Crystal & Symmetry & Case & Functional & Electron affinity [eV] \\
\hline
(100) NaAsS2 surface & C2/c & thickness t = 13.2 Å & HSE & 3.2 \\
(100) Li2SrAsH surface & Cmcm & thickness t = 4.2 Å & SCAN & 1.9 \\
FeAsSe & P21/c & (100) surface, 10.7 Å film & r2SCAN+rVV10 & 4.8 \\
(11-20) BaOsF6 surface & R-3m & thickness t = 7.5 Å & HISS & 4.1 \\